DFT results

According to r2SCAN, trigonal GeSi<sub>2</sub> in P-3m1 (-1.5% biaxial strain in the (0001) plane) has a strain energy per atom of 6.756 meV atom⁻¹ and an average in-plane stress (tensile positive) of -3.451 GPa.